## Mn2FePb [F-43m, cubic]
HSE03 results
remark: not the ground state
density of states within about 0.2 eV of the Fermi level: 0.481 states/eV per atom
spin polarisation near the Fermi level: -48.93 %
largest spin moment on one atom: 4.428 μB

## Sc2Ge [P-3m1]
optPBE-vdW results
remark: without LO-TO splitting
highest zone-center phonon frequency: 220 cm-1

## Co4Pd5 [I4/mmm, tetragonal]
PBEsol results
elastic constant C13: 186.4 GPa
elastic constant C33: 275.1 GPa
elastic constant C44: 134.0 GPa
largest spin moment on one atom: 1.952 μB
Poisson's ratio (Hill average): 0.315
longitudinal speed of sound in a polycrystal: 5.412 km/s

## MgHgZn2S4 [R3m, rhombohedral], under biaxial strain of +1.2% in the (0001) plane
r2SCAN results
remark: without LO-TO splitting
highest zone-center phonon frequency: 377 cm-1

## RbMgH3 [R-3m]
r2SCAN results
formation energy: -0.3 eV/atom

## MgSeO4 [Pmn2_1, orthorhombic]
r2SCAN+rVV10 results
calculated band gap: 4.1 eV

## BaInAlGe2 [P3m1, trigonal]
PBEsol results
density of states within about 0.2 eV of the Fermi level: 0.137 states/eV per atom
shear modulus (Hill average): 25.41 GPa
Young's modulus (Hill average): 65.36 GPa
elastic constant C11: 97.72 GPa
elastic constant C12: 31.57 GPa
elastic constant C13: 28.20 GPa

## Ga2Si2S3O3 [P1]
SevenNet-0 (machine-learned potential) results
volume: 17 Å³/atom

## Sr2Tl3GaP4 [Cm, monoclinic]
r2SCAN results
density: 6.171 g/cm³
mean distance to the nearest neighbour: 2.680 Å
lattice constant a: 17.94 Å
lattice constant b: 4.136 Å
lattice constant c: 7.189 Å
β of the conventional cell: 97.87 °

## SrCaNb2B8 [Immm, orthorhombic]
r2SCAN results
calculated band gap: 0.0 eV

## W3MoO8 [Pmm2, orthorhombic]
HLE17 results
mean electron effective mass: 0.72 m_e

## Ta3Cr [P4/mmm, tetragonal], (100) plane strained biaxially by +2%, remaining dimensions unchanged
r2SCAN results
remark: without LO-TO splitting
highest zone-center phonon frequency: 242 cm-1

## Pb2Ge3C [Cm, monoclinic], pressurized to 6 GPa
rMS-RPBEl results
density of states within about 0.2 eV of the Fermi level: 0.113 states/eV per atom

## Ga2AlNP2 [I-4m2, tetragonal], +3% [001] uniaxial strain, lateral dimensions fixed
r2SCAN results
mean distance to the nearest neighbour: 2.216 Å
shortest distance from P to its first shell of neighbours: 2.335 Å
longest distance from P to its first shell of neighbours: 2.339 Å

## YSeCl [F-43m, cubic]
vdW-DF-C09 results
mean electron effective mass: 0.69 m_e

## Ta5As2P3 [P-6m2]
N12 results
density of states within about 0.2 eV of the Fermi level: 0.133 states/eV per atom

## Hf2ZrS3Se3 [P3m1], at 0.5 GPa
HSE06+D3 results
change in volume: -2.246 %

## Hg4Ag3 [I4/mmm]
PBEsol results
volume: 19 Å³/atom

## Al7PSb6 [I-4m2, tetragonal]
LDA results
mean electron effective mass: 0.22 m_e

## NiCu [Amm2], on the lattice of RhCu
r2SCAN results
net magnetic moment: 0.2 μB/atom

## InGa2AlAs4 [Pmm2], +2.4% biaxial strain in the (100) plane, other dimensions held
HSE06 results
calculated smallest direct gap: 0.828 eV
energy relative to the unstrained cell: 14.00 meV/atom
mean in-plane stress, positive in tension: 3.657 GPa

## SrThCl6 [R-3, rhombohedral], [11-20], [0001] shear strain component = +1.5%
r2SCAN results
static dielectric constant: 7

## Au5InGe [P4/mmm, tetragonal]
HSE06 results
calculated band gap: 0.0 eV

## Ru2Al3 [I4/mmm, tetragonal], under biaxial strain of -3% in the (110) plane
PBEsol results
volume: 13 Å³/atom